DFT results

| Crystal | Theory | Result |
|---|---|---|
| P63/mmc Al5C3N(0001) on Fd-3m Ge(100) | r2SCAN+rVV10 | smallest cross-interface atomic separation 2.22 Å; interfacial dipole energy -1.10 eV |
| Pt2Si(100)/Gd3BiO3(100) interface | r2SCAN+rVV10 | smallest cross-interface atomic separation 1.75 Å; interfacial dipole energy 2.29 eV |
| Y2Ge2O7(001)/CdTe(100) interface | r2SCAN+rVV10 | smallest cross-interface atomic separation 2.14 Å |
| ScAl3(100)/Ba2ZnO3(001) interface | r2SCAN+rVV10 | smallest cross-interface atomic separation 1.81 Å; interfacial dipole energy 2.46 eV |
| NbAs(101)/4H SiC(10-10) interface | r2SCAN+rVV10 | smallest cross-interface atomic separation 2.02 Å; interfacial dipole energy -0.150 eV |
| Ag(110)/ZnGeAs2(101) interface, lattice match 2 | r2SCAN+rVV10 | smallest cross-interface atomic separation 2.54 Å; interfacial dipole energy -0.418 eV |
| tetragonal YSi2(001)/CuAlSe2(110) interface | r2SCAN+rVV10 | smallest cross-interface atomic separation 2.26 Å; interfacial dipole energy -0.543 eV |
| ZrGe2(010)/Nd2O3(0001) interface | r2SCAN+rVV10 | smallest cross-interface atomic separation 2.05 Å; interfacial dipole energy 0.873 eV |
| P4/mbm V3B2(100) on I-42d ZnSnAs2(100) | r2SCAN+rVV10 | smallest cross-interface atomic separation 2.17 Å; interfacial dipole energy -0.191 eV |
| Pt(111)/ScAl3N4(010) [wurtzite (11-20)] interface | r2SCAN+rVV10 | smallest cross-interface atomic separation 2.02 Å; interfacial dipole energy 1.80 eV |
| PaAs(100)/CaZn2As2(10-11) interface | r2SCAN+rVV10 | smallest cross-interface atomic separation 2.51 Å; interfacial dipole energy -0.0638 eV |
| In(101)/AgCu2PS4(010) interface | r2SCAN+rVV10 | smallest cross-interface atomic separation 2.71 Å; interfacial dipole energy -0.520 eV |
| Na(110)/CaGa2As2(11-20) interface | r2SCAN+rVV10 | smallest cross-interface atomic separation 2.74 Å; interfacial dipole energy -0.803 eV |
| LaGa2(10-12)/InPO4(112) interface | r2SCAN+rVV10 | smallest cross-interface atomic separation 2.04 Å; interfacial dipole energy -2.91 eV |
| Ta2C(0001)/AlN(0001)A interface, lattice match 2 | r2SCAN+rVV10 | smallest cross-interface atomic separation 2.07 Å; interfacial dipole energy 0.102 eV |
| Sr(0001)/Li2CeN2(0001) interface | r2SCAN+rVV10 | smallest cross-interface atomic separation 3.36 Å; interfacial dipole energy 1.03 eV |